| Compound | Space group | Case | Theory | Result |
|---|---|---|---|---|
| CuNb3 | #223 | on the lattice of Nb3Au | HSE06 | density of states within about 0.2 eV of the Fermi energy 1.216 states/eV per atom; Poisson's ratio (Hill) 0.381; longitudinal sound speed in the polycrystalline material 4.771 km/s; isotropic aggregate VS 2.094 km/s; θD from the mean sound velocity 270.6 K |
| HfZr2S3Se3 | R3 | -1% uniaxial strain along [11-20] | rev-vdW-DF2 | atomic volume 23.5 A^3/atom |